LaCoBN (space group P4/nmm, tetragonal), (100) face, d_slab = 9.2 Å by HSEsol+SOC => density of states within about 0.2 eV of the Fermi energy 0.212 states/eV per atom
Cu3Si (space group P6_3/mmc, hexagonal), (0001) face, d_slab = 10.2 Å by r²SCAN+D4 => density of states within about 0.2 eV of the Fermi energy 0.357 states/eV per atom
TaPtCuZn (space group F-43m) by r²SCAN+D3(BJ)-ATM+SOC => density of states within about 0.2 eV of the Fermi energy 0.294 states/eV per atom, average v_F 2.876 10⁵ m/s
Ni3Cu2 (space group R-3m, rhombohedral), (10-11) face, d_slab = 6.4 Å by optB88-vdW => density of states within about 0.2 eV of the Fermi energy 1.230 states/eV per atom, near-E_F spin polarization -70.43 %, largest on-site spin moment 0.684 μB
VIrCoAl (space group F-43m, cubic) by DFT-LDA => density of states within about 0.2 eV of the Fermi energy 0.653 states/eV per atom, average v_F 1.833 10⁵ m/s, near-E_F spin polarization 80.90 %, largest on-site spin moment 1.214 μB
YZrZn2 (space group P4/mmm) by MS-PBEl => density of states within about 0.2 eV of the Fermi energy 0.783 states/eV per atom, average v_F 2.438 10⁵ m/s
Ca, (0001) film, about 13 Å thick, with Sr for the outermost Ca by DFT-LDA => density of states within about 0.2 eV of the Fermi energy 1.585 states/eV per atom
CaScAu4, (110)-oriented film, roughly 10 Å in thickness, outermost Au sites occupied by Ag by TM => density of states within about 0.2 eV of the Fermi energy 0.614 states/eV per atom
MgNi2In4 (space group R-3m, rhombohedral), (11-20) face, d_slab = 10.7 Å by WC => density of states within about 0.2 eV of the Fermi energy 0.520 states/eV per atom
HfNb2Si2 (space group P4/mbm, tetragonal), (100) face, d_slab = 13.6 Å by HISS+SOC => density of states within about 0.2 eV of the Fermi energy 0.387 states/eV per atom
SrTl, (110)-oriented film, roughly 8 Å in thickness, outermost Sr sites occupied by Mg by HSE (remark: doubtful) => density of states within about 0.2 eV of the Fermi energy 0.615 states/eV per atom
Mn2CoAl (space group P4mm), (110) surface, 8.0 Å film by HSE => density of states within about 0.2 eV of the Fermi energy 0.343 states/eV per atom, near-E_F spin polarization 7.61 %, largest on-site spin moment 4.199 μB